Simulation summary

According to BEEF-vdW, BaK2GeSSe3 (P1) has a calculated smallest direct gap of 2.137 eV.

According to HSE06+D3, C4H8N2O2Se (P-1) (-1% equibiaxial strain in (010)) has an a-axis lattice constant of 5.837 Å, a lattice constant b of 7.175 Å, a c lattice constant of 8.586 Å, a mass per unit volume of 1.942 g/cm³, a ⟨dNN⟩ of 1.168 Å and a shortest Se–neighbor distance in the first coordination shell of 1.888 Å.

According to PBEsol, gadolinium cuprate (Gd2CuO4) (I4/mmm) (at a pressure of 2 GPa) has a (V − V0)/V0 of -1.280 %.

At the PBEsol level, ordered NaAl0.5Ga0.5Te2 (Pc) shows a hole effective mass (harmonic mean over directions) of 0.407 mₑ.

According to HSE06, Rb4AuH3 (Fmmm) (at the lattice parameters of Cs4AuH3) has a calculated smallest direct gap of 2.927 eV.

At the HSE06 level, Ga2AlN2P (Imm2) shows a calculated smallest direct gap of 1.080 eV.

According to BKS (force field), high quartz (silica) has an energy difference ΔE with respect to the P1 phase of -209.0 meV per atom.

According to HISS, ordered ZrTaSi0.25Ge0.75 (Pm) has a density of states N(E) averaged over approximately EF ± 0.4 eV of 0.378 states/eV per atom.

According to BEEF-vdW, In4Sn3PbTe4 (Pm) has a calculated Eg of 0.00 eV.

At the r2SCAN level, HfCo4Ge6 (I-42m) (uniaxial strain ε = +0.5% along [110]) shows a mean strain normal to the load axis of -0.194 %.

According to r2SCAN+SOC, ScTi3Bi2P2 (P3m1) (P3m1 ordering, 24% unlike pairs) has a calculated Eg of 0.00 eV.

At the HISS level, Mn3VRh4 (Im-3m) shows a magnetic moment of 1.94 μB per atom.